Computed values

Crystal	Space group	Case	Method	Remark	Result
monoclinic ZnAl₂ZrN₄	Pm	at a pressure of 9 GPa	GLLB-SC	doubtful	mh* (harmonic average over directions) 2.271 mₑ
hexagonal Al₂BN₃	P6₃mc	at a pressure of 12 GPa	GLLB-SC	-	mh* (harmonic average over directions) 0.907 mₑ
tetragonal MgPbO₂	P4mm	-	rev-vdW-DF2	-	mh* (harmonic average over directions) 1.354 mₑ
tetragonal ZnSnO₂	P4mm	-	DFT-r2SCAN	doubtful	mh* (harmonic average over directions) 0.878 mₑ
GaTe	-	atomically thin sheet, biaxial strain ε∥ = -0.75%	PBE+D3(BJ)	-	mh* (harmonic average over directions) 2.554 mₑ; elastic strain energy 0.975 meV per atom; mean normal membrane stress (tension positive) -0.573 N/m
trigonal Mg₂CdZn₃O₆	P3m1	-	rSCAN	-	mh* (harmonic average over directions) 1.208 mₑ
monoclinic Zn₂GaAl₃O₈	Cm	-	r2SCAN+rVV10	doubtful	mh* (harmonic average over directions) 1.882 mₑ
monoclinic In₂Sc₃Al₃N₈	Cm	in the In₂Ga₃Al₃N₈ lattice	DFT-PBE	-	mh* (harmonic average over directions) 0.956 mₑ
orthorhombic Al₅P₄As	Imm2	uniaxial strain ε = -1% along [100]	DFT-r2SCAN	-	mh* (harmonic average over directions) 0.439 mₑ; elastic strain energy 0.919 meV per atom; applied uniaxial stress (σ > 0 for tension) -1.353 GPa
Pb3ZrHf2O9	P4/mmm	-	DFT-r2SCAN	doubtful	mh* (harmonic average over directions) 0.502 mₑ
trigonal MgZn₃O₄	P3m1	-	DFT-PBE	-	mh* (harmonic average over directions) 0.795 mₑ
cubic Zn₄Te₃Se	P-43m	-	DFT (LDA)	-	mh* (harmonic average over directions) 0.183 mₑ; VRH shear modulus G 27.39 GPa; Hill-averaged Young's modulus 71.11 GPa; C11 82.64 GPa; C12 46.78 GPa
tetragonal PF₄I	P4/nmm	-	DFT (LDA)	doubtful	mh* (harmonic average over directions) 1.428 mₑ
LaTeCl	P4/nmm	-1.2% uniaxial strain along [110]	DFT-r2SCAN	-	mh* (harmonic average over directions) 0.815 mₑ; elastic strain energy 1.330 meV per atom; applied uniaxial stress (σ > 0 for tension) -1.195 GPa
cubic SrZrO₃	Pm-3m	at a pressure of 7.5 GPa	DFT-PBE	doubtful	mh* (harmonic average over directions) 1.252 mₑ
cristobalite-type BPO4	I-4	+1% uniaxial strain along [100]	DFT-r2SCAN	doubtful	mh* (harmonic average over directions) 3.658 mₑ
rhombohedral Pb₂ZrTiO₆	R3m	uniaxial strain ε = -3% along [0001]	DFT-PBEsol	-	mh* (harmonic average over directions) 0.556 mₑ; elastic strain energy 6.697 meV per atom; applied uniaxial stress (σ > 0 for tension) -5.147 GPa
trigonal InScN₂	P3m1	in the InGaN₂ lattice	DFT (LDA)	-	mh* (harmonic average over directions) 0.484 mₑ
In2Ag4Cl5Br	P3m1	+1% biaxial strain in the (10-10) plane	DFT-PBE	-	mh* (harmonic average over directions) 1.110 mₑ; elastic strain energy 0.298 meV per atom; mean in-plane stress (negative in compression) 0.181 GPa
cubic PbSnO₃	Pm-3m	in the PbTiO₃ lattice	DFT-PBEsol	-	mh* (harmonic average over directions) 0.600 mₑ
YTaBr7Cl	P1	-	DFT (LDA)	doubtful: the cell may not be fully relaxed	mh* (harmonic average over directions) 1.130 mₑ
HgCl	I4/mmm	+2% biaxial strain in the (100) plane, other dimensions held	r2SCAN+D3(BJ)	doubtful	mh* (harmonic average over directions) 1.380 mₑ
tetragonal Ba₂ZrSnO₆	P4/mmm	-	mBJ	-	mh* (harmonic average over directions) 1.797 mₑ
trigonal InAl₅As₂Sb₄	P3m1	-	DFT-PBEsol	-	mh* (harmonic average over directions) 0.140 mₑ
trigonal GeSi₄C₅	P3m1	-	PBE+D2	-	mh* (harmonic average over directions) 0.565 mₑ
monoclinic Mg₃Pb₃Zn₂S₈	C2/m	-	DFT-PBE	-	mh* (harmonic average over directions) 0.369 mₑ
hexagonal MoSeTe	P-6m2	-	DFT-PBE	doubtful	mh* (harmonic average over directions) 1.032 mₑ
trigonal Al₃AsP₂	P3m1	-	DFT-PBEsol	-	mh* (harmonic average over directions) 0.310 mₑ; VRH shear modulus G 43.64 GPa; Hill-averaged Young's modulus 111.1 GPa; C11 148.7 GPa; C12 52.98 GPa
orthorhombic Zn₃SSe₂	Cmc2₁	-4.5% (100) biaxial strain, out-of-plane dimension fixed	DFT-PBEsol	-	mh* (harmonic average over directions) 0.375 mₑ; elastic strain energy 49.73 meV per atom; mean in-plane stress (negative in compression) -8.585 GPa
monoclinic Ga₂AlBN₄	Cm	at a pressure of 4.5 GPa	rVV10	doubtful	mh* (harmonic average over directions) 0.933 mₑ
orthorhombic SiO₂	Ima2	(001) plane strained biaxially by +0.5%	DFT-r2SCAN	doubtful	mh* (harmonic average over directions) 3.711 mₑ
LiReO4	Fd-3m	-	DFT-PBE	-	mh* (harmonic average over directions) 2.904 mₑ; VRH shear modulus G 10.48 GPa; Hill-averaged Young's modulus 28.52 GPa; ν_VRH 0.361; polycrystalline longitudinal elastic wave velocity vl 3.107 km s⁻¹